Computed values

monoclinic HfO2, complex formed by Hf-site Ti and Hf-site Si / DFT-HSE06 / (+/0) CTL above the VBM: 0.81 eV / (+/0) CTL below the CBM: 4.87 eV / (0/-) CTL above the VBM: 3.67 eV / (0/-) CTL below the CBM: 2.01 eV / (-/2-) CTL above the VBM: 4.89 eV / (-/2-) CTL below the CBM: 0.80 eV